Calculated properties

[HSE06+D3(BJ)] TiSnS2Se2 in Pm, no. 6 (remark: without LO-TO splitting): highest phonon wavenumber at q = 0 (without LO–TO splitting) = 361 cm-1
[r2SCAN+rVV10] ordered ZrS0.25Te1.75 in P3m1, no. 156 (remark: without LO-TO splitting): highest phonon wavenumber at q = 0 (without LO–TO splitting) = 286 cm-1